* clean TiN(100), C atom (bonded to 2 O and C, and to N of the surface) of intact adsorbed tBuCOOH, coverage 0.86 per nm²: r2SCAN on r2SCAN+rVV10 geometries (remark: at best metastable, as a reacted form is lower; the hole is probably overscreened in this small cell) atoms-in-molecules (AIM) charge on C with the core vacancy present and its charge counted 0.21 e, extra electrons in the adsorbate's Bader volumes with the core hole relative to the ground state (overestimate of charge transfer) 0.95
* 4H-silicon carbide (P63mc), complex of a carbon-site vacancy and a germanium atom occupying a silicon lattice site (VC–GeSi), 4H polytype, charge +1, spin 1/2, on the hexagonal site of Si and the quasi-cubic site of C, about Cs symmetry, nucleus: C with 3 Si at 1.87 to 1.88 Å and 1 Ge at 1.95 Å, 3.75 Å from the atom with the most spin, mean of 2 alike: r2SCAN on HSE06 geometries spin-up minus spin-down electron count in the atom's Voronoi cell 0.043 electrons
* clean (110) facet of Mo, reaction Mo(C6H6)2 → C12H11Mo* + H* (by C-H scission) at a full inhibitor layer of acetylacetone (enol) (bound by Hacac → C5H7O2* + ½ H2; 3.3 per nm²), 1.54 nm² cell, gas at 10 Pa: transition-state theory on r2SCAN+rVV10 (remark: not checked against measurements; a spectator ligand has slipped on or left its metal; with estimated vibrations) log10 of the frequency factor for reaction of the adsorbed molecule in s⁻¹ at 250 °C 11.8, common logarithm of the forward reaction rate coefficient (per second, from the adsorbed state) at 250 °C -16.4
* N2O on clean Si0.5Ge0.5(100)-p(2×2) with buckled dimers, coverage 0.82 per nm², reacted: split into N2 (unbound) and O (on Si), 1 N-O bond opened: RPBE-D3//r2SCAN+rVV10 (remark: the same calculation in r2SCAN+rVV10 missed its lab check; one random arrangement of the alloy; other products may be lower) adsorption energy of the reacted state relative to the gas-phase molecule (negative if exothermic) -3.78 eV